| formula | case | functional | remark | result |
|---|---|---|---|---|
| Hf_W in a-Ru46W28N26 | mean over sites | RPBE on r2SCAN geometries | not checked against measurements; a learned potential made the glass; only 2 sites gave a value; sites were chosen for an easy hop of the host's atom | binding energy to a neighbouring W vacancy (positive if they attract) -0.12 eV; barrier to hop into a neighbouring W vacancy 0.85 eV; activation energy of the vacancy hop relative to W's own (barrier difference less binding) -0.34 eV |
| Ag_W in a-W64B20N16 | mean over sites | RPBE on r2SCAN geometries | not checked against measurements; a learned potential made the glass; only 2 sites gave a value; sites were chosen for an easy hop of the host's atom | binding energy to a neighbouring W vacancy (positive if they attract) 0.88 eV; barrier to hop into a neighbouring W vacancy 0.15 eV; activation energy of the vacancy hop relative to W's own (barrier difference less binding) -1.43 eV |
| B_W in a-W39Si23N38 | mean over sites | r²SCAN | not checked against measurements; a learned potential made the glass; some hops differ from the host atom's; only 1 site gave a value; sites were chosen for an easy hop of the host's atom | binding energy to a neighbouring W vacancy (positive if they attract) 0.15 eV; activation energy of the vacancy hop relative to W's own (barrier difference less binding) -0.19 eV |